Computed values

Formula & Space group & Case & measured & Method & Remark & Result \\
\hline
YAgSeTe & R3m, No. 160 & - & - & PBE+D3(BJ) & - & formation energy -1.01 eV/atom \\
Sn3Ge3N8 & C2 & -0.5% uniaxial strain along [100] & - & GLLB-SC & doubtful & hole mass (harmonic mean over directions) 1.720 m_e \\
cubic Ca2Sn & Fm-3m, No. 225 & - & Ca2Sn (PbCl2 type, Pnma): band gap = 0.9 eV & DFT-HSE06 & - & calculated smallest direct gap 1.200 eV \\
PtSSe & C2/m, No. 12 & +3% biaxial strain in the (010) plane & - & PBE+D3(BJ) & - & volume 19.7 Å³/atom \\